First-principles data

derived from HSE06, and from a hydrogen-like model (on r²SCAN+rVV10's band mass), and from the study of a defect (r²SCAN+rVV10, against HSE06's band edges) predicts that a Cl atom occupying a S lattice site (ClS) in chalcopyrite AgInS<sub>2</sub> has an ionized donor formation energy with the Fermi level at the conduction band minimum of 1.45 eV.

derived from HSE06, and from a hydrogen-like model (on r²SCAN's band mass), and from the study of a defect (r²SCAN, against HSE06's band edges) predicts that a Cd atom occupying an Ag lattice site (CdAg) in AgHF<sub>2</sub> [#127] has an ionized donor formation energy with the Fermi level at the conduction band minimum of 2.21 eV.

derived from HSE06, and from a hydrogen-like model (on r²SCAN+rVV10's band mass), and from the study of a defect (r²SCAN+rVV10, against HSE06's band edges) gives N on C's site in BaSrC3 [Cm] an ionized donor formation energy with the Fermi level at the conduction band minimum of 0.38 eV.

derived from HSE06, and from a hydrogen-like model (on r²SCAN+rVV10's band mass), and from the study of a defect (r²SCAN+rVV10, against HSE06's band edges) gives an O atom occupying a N lattice site (ON) in Zn<sub>5</sub>In<sub>2</sub>Sn<sub>5</sub>N<sub>12</sub> [#7] an ionized donor formation energy with the Fermi level at the conduction band minimum of 0.18 eV.

derived from HSE06, and from a hydrogen-like model (on r²SCAN's band mass), and from the study of a defect (r²SCAN, against HSE06's band edges) predicts that a Cl atom occupying a S lattice site (ClS) in In<sub>2</sub>SeS<sub>2</sub> [#70] has an ionized donor formation energy with the Fermi level at the conduction band minimum of 0.28 eV.

derived from HSE06, and from a hydrogen-like model (on r²SCAN+rVV10's band mass), and from the study of a defect (r²SCAN+rVV10, against HSE06's band edges) predicts that an O atom occupying a N lattice site (ON) in CdZnSn<sub>2</sub>N<sub>4</sub> [#82] has an ionized donor formation energy with the Fermi level at the conduction band minimum of -0.31 eV.

derived from HSE06, and from a hydrogen-like model (on r²SCAN+rVV10's band mass), and from the study of a defect (r²SCAN+rVV10, against HSE06's band edges) gives N on C's site in 3C-SiC [F-43m] an ionized donor formation energy with the Fermi level at the conduction band minimum of 0.85 eV.